Computed values

According to vdW-DF-cx, Ir2Ni3 (space group I4/mmm) (remark: doubtful: it includes the strain energy of another functional's geometry) has a heat of formation of 0.05 eV/atom. At the SevenNet-l3i5 (machine-learned potential) level, tetragonal Sc2NiPd (space group P4/mmm, #123) (1 + 1 superlattice) shows a heat of formation of -0.71 eV/atom. According to MACE-MPA-0 (machine-learned potential), Hf2Ru2SiGe (space group P-6m2) (1 + 1 superlattice) has a heat of formation of -0.62 eV/atom. According to r2SCAN+SOC, orthorhombic V10PtRh (space group Pmmm, #47) (1 + 1 superlattice) (remark: doubtful: it includes the strain energy of another functional's geometry) has a heat of formation of -0.30 eV/atom. According to rev-vdW-DF2, monoclinic MnPtSe2S2 (space group Cm, #8) (1 + 1 superlattice) has a heat of formation of -0.46 eV/atom. At the vdW-DF3-opt2 level, HfPdSi (space group Pnma) (remark: doubtful: it includes the strain energy of another functional's geometry) shows a heat of formation of -0.95 eV/atom. At the GGA-PBEsol level, orthorhombic MgCuAgSnTe4 (space group P222, #16) (1 + 1 superlattice) shows a heat of formation of -0.25 eV/atom. According to DFT-LDA, tetragonal Pd4AgAuSn2 (space group P4/mmm, #123) (1 + 1 superlattice) (remark: doubtful: it includes the strain energy of another functional's geometry) has a heat of formation of -0.38 eV/atom. According to MACE-MPA-0 (machine-learned potential), 2H-CuAlO2 (space group P63/mmc) has a heat of formation of -2.21 eV/atom. At the BEEF-vdW level, monoclinic VCrB2 (space group C2/m, #12) (2 + 2 superlattice) (remark: doubtful: it includes the strain energy of another functional's geometry) shows a heat of formation of -0.68 eV/atom. At the rev-vdW-DF2 level, monoclinic ZrPtSSe3 (space group Cm, #8) shows a heat of formation of -0.88 eV/atom. At the r2SCAN meta-GGA level, orthorhombic Pd3Ag2Sb (space group Cmmm, #65) shows a heat of formation of -0.23 eV/atom. At the MS0 level, monoclinic ordered GaBiSe0.5S0.5 (space group P2/m, #10) (2 + 2 superlattice) (remark: doubtful: it includes the strain energy of another functional's geometry) shows a heat of formation of -0.30 eV/atom. At the r2SCAN+D3(BJ) level, tetragonal ordered Al0.5Ga0.5Te (space group P4/mmm, #123) (1 + 1 superlattice) shows a heat of formation of -0.25 eV/atom. At the SevenNet-0 (machine-learned potential) level, tetragonal HfFeZn2Ag2 (space group P-4m2, #115) (2 + 2 superlattice) shows a heat of formation of 0.09 eV/atom. According to GGA-PBEsol, monoclinic Sr2CaIn2Sb4 (space group C2/m, #12) has a heat of formation of -0.67 eV/atom. According to TM, U2BiSbTe2 (space group P-4m2) (1 + 1 superlattice) (remark: doubtful: it includes the strain energy of another functional's geometry) has a heat of formation of -0.58 eV/atom. Measurements on MnWO4 (P2/c) find a formation enthalpy of -1305.4 kJ/mol, or -2.2549 eV/atom (298 K). According to GGA-PBEsol, MnWO4 (space group P2/c) (remark: not the ground state) has a heat of formation of -1.98 eV/atom. According to GGA-PBEsol, NiPtAu2Ag4 (space group Pm) (1 + 1 superlattice) has a heat of formation of 0.04 eV/atom. According to PET-MAD-S 1.6 (machine-learned potential), CdAlPd2 (space group Fm-3m) has a heat of formation of -0.63 eV/atom. At the DFT-LDA level, orthorhombic ordered Hf2Zr0.5Ti0.5N (space group Cmmm, #65) (1 + 1 superlattice) shows a heat of formation of -1.06 eV/atom. According to GGA-PBEsol, InIr5 (space group P-3m1) has a heat of formation of 0.15 eV/atom. At the HSE06 hybrid DFT level, orthorhombic ZrHfCrSe (space group Pmma, #51) (2 + 2 superlattice) shows a heat of formation of -0.46 eV/atom. At the DFT-LDA level, monoclinic CuSF (space group C2/m, #12) shows a heat of formation of -0.81 eV/atom. At the r2SCAN meta-GGA level, triclinic Li2AgAuP4 (space group P1, #1) (1 + 1 superlattice) (remark: doubtful: it includes the strain energy of another functional's geometry) shows a heat of formation of -0.33 eV/atom. At the AM05 level, tetragonal MoFePt2 (space group P4/mmm, #123) (remark: doubtful: it includes the strain energy of another functional's geometry) shows a heat of formation of -0.27 eV/atom. At the MACE-MPA-0+D3(BJ) (machine-learned potential) level, tetragonal ZrSnSi2O8 (space group I-4, #82) (1 + 1 superlattice) shows a heat of formation of -2.79 eV/atom. According to PET-OMat-S (machine-learned potential), TiCo2CuGa2 (space group Amm2) has a heat of formation of -0.27 eV/atom. At the r2SCAN meta-GGA level, orthorhombic CoCuAuNi2 (space group Pmn21, #31) (2 + 2 superlattice) (remark: doubtful) shows a heat of formation of 0.12 eV/atom. At the PET-OMAD-S (machine-learned potential) level, Cd2Mg4S2Te3Se (space group Cm) shows a heat of formation of -0.86 eV/atom. At the GGA-PBEsol level, cubic V6GaNi (space group Pm-3, #200) (1 + 1 superlattice) shows a heat of formation of -0.18 eV/atom. According to r2SCAN meta-GGA, orthorhombic Nb5V5Cr2 (space group Pmmm, #47) (1 + 1 superlattice) has a heat of formation of 0.13 eV/atom.